At the r2SCAN level, YScCuAg (P4mm) (on the lattice of YScAuAg) shows a bulk resistivity × MFP, basal plane of 12.02 10⁻¹⁶ Ω m² and a ρ0λ along c of 17.70 10⁻¹⁶ Ω m².

At the HSE06 level, YSc5Se3S3 (Cm) shows a formation enthalpy of -2.0 eV/atom.

At the LDA level, RbNa2P (R-3m) shows a formation enthalpy of -0.3 eV/atom.

At the rVV10 level, Cr4Se5S3 (Cm) shows a volume per atom of 19 A^3/atom.

At the PBEsol level, Be3Zn2S5 (R3m) shows a static k value of 8.

At the HSE06 level, BaSrCa2O2Te2 (P3m1) shows a calculated bandgap energy of 2.7 eV.

According to PBEsol, ZrAgCu4 (F-43m) has a volume per atom of 14 A^3/atom.

According to DD-r2SCANH, YScF6 (Fm-3m) has a calculated bandgap energy of 13.4 eV.

According to SCAN+rVV10, Mg3CuAl3Ge2 (P-62m) (remark: doubtful: it includes the strain energy of another functional's geometry) has a formation enthalpy of -0.2 eV/atom.

According to PBEsol+SOC, TiIrCoAl (F-43m) (P = 16 GPa) has a highest spin moment of any atom of 0.868 μ_B and a largest single-atom μ_orb (magnitude) of 0.012 μ_B.

According to r2SCAN, Ba3Mg3AsP2H3 (R3) has a hole effective mass (harmonic mean over directions) of 0.636 m₀.

At the rVV10 level, SnTe2 (tin ditelluride) (P-3m1) (remark: without LO-TO splitting) shows a maximum zone-center phonon frequency (no LO-TO splitting) of 129 cm⁻¹.

At the HSE06 level, Ba2SeSI2 (C2) shows a highest Γ-point phonon frequency of the simulation cell of 397.5 cm⁻¹ and an enthalpy of mixing ΔH_mix from the C2/m end members BaSI and BaSeI of 8.849 meV per atom.

According to r2SCAN+SOC, In3Al2P2Bi3 (R3m) has a calculated bandgap energy of 0.0 eV.

According to HSE06, TiIrGe (P-6m2) has a density of states within about 0.2 eV of the Fermi energy of 0.493 states/eV per atom and an average Fermi velocity of 5.687 10⁵ m/s.

At the SevenNet-0 (machine-learned potential) level, Ta5V (P-3m1) shows a bulk modulus B0 of 184 GPa.